Computed values

Calculations on InGa2P3 (I-4m2) with PET-OMat-S (machine-learned potential) yield a min. optical phonon freq. at Γ (imag. as negative) of 72.73 cm^-1, an isotropic average of the lattice thermal conductivity tensor at 300 K of 44.13 W m-1 K-1, a lattice contribution to the thermal conductivity normal to the c axis at 300 K of 50.18 W m-1 K-1 and an orientation-averaged phonon thermal conductivity at 300 K for isotopically pure material of 45.97 W m-1 K-1.
With PET-MAD-S 1.6 (machine-learned potential), we obtain for Au2HgGeTe4 (I-42m) (-0.5% uniaxial strain along [100]) a min. optical phonon freq. at Γ (imag. as negative) of 10.78 cm^-1.
Calculations on LaThN2I (P21/m) (at 2 GPa) with DFT-r2SCAN yield a min. optical phonon freq. at Γ (imag. as negative) of 42.75 cm^-1.
Calculations on Sn2C (Fm-3m) with PET-OMat-S (machine-learned potential) yield a min. optical phonon freq. at Γ (imag. as negative) of -89.49 cm^-1.
With DFT-PBEsol, we obtain for KNa4CuO2Se (P4/mmm) (-3% uniaxial strain along [001]) a min. optical phonon freq. at Γ (imag. as negative) of 69.56 cm^-1, a ⟨ε∞⟩ of 3.643, a n∞ (orientational average) of 1.909 and a linear birefringence (e-ray index minus o-ray index) of 0.038.
With DFT-HSE06, we obtain for TiIr (Cmmm) a min. optical phonon freq. at Γ (imag. as negative) of 107.5 cm^-1.
When unstrained TiO2 (phase not stated) is measured, the refractive index is 2.71 (polymorph). When unstrained TiO2 (rutile, P42/mnm) is measured, the electronic permittivity is 7. Calculations on titanium dioxide(B) (+2.25% shear strain between [001] and [010]) with DFT-r2SCAN yield a min. optical phonon freq. at Γ (imag. as negative) of 126.4 cm^-1, a ⟨ε∞⟩ of 5.535 and a n∞ (orientational average) of 2.353.
With GAM, we obtain for FeSi-type ruthenium monosilicide a min. optical phonon freq. at Γ (imag. as negative) of 182.4 cm^-1.
With HISS, we obtain for Ag3SO4F (P-43m) (at 16 GPa) a min. optical phonon freq. at Γ (imag. as negative) of -53.20 cm^-1.
With DFT-r2SCAN, we obtain for AuBSe2 (I-42d) a min. optical phonon freq. at Γ (imag. as negative) of -28.12 cm^-1.
With r2SCAN+D3(BJ), we obtain for K4H2ClBr (P2/m) (at 4 GPa) a min. optical phonon freq. at Γ (imag. as negative) of 49.51 cm^-1, a ⟨ε∞⟩ of 2.638 and a n∞ (orientational average) of 1.624.
Calculations on Zr4SnC2Se (P-6m2) with MACE-MPA-0 (machine-learned potential) yield a min. optical phonon freq. at Γ (imag. as negative) of 70.12 cm^-1.
With optB86b-vdW, we obtain for thallium(I) sulfide (P-3m1) (on the lattice of Tl2Se) a min. optical phonon freq. at Γ (imag. as negative) of 48.27 cm^-1.
With r2SCAN+D3(BJ)-ATM, we obtain for Cs2BiOF5 (I4mm) a min. optical phonon freq. at Γ (imag. as negative) of 48.90 cm^-1, a ⟨ε∞⟩ of 2.255, a n∞ (orientational average) of 1.502 and a linear birefringence (e-ray index minus o-ray index) of 0.034.
With PET-OMat-S (machine-learned potential), we obtain for PbCdZn6Se8 (P-42m) a min. optical phonon freq. at Γ (imag. as negative) of 30.58 cm^-1.
Calculations on SrPdAg4 (P-6m2) (-3% biaxial strain in the (10-10) plane, other dimensions held) with PET-OMAD-S (machine-learned potential) yield a min. optical phonon freq. at Γ (imag. as negative) of 40.86 cm^-1.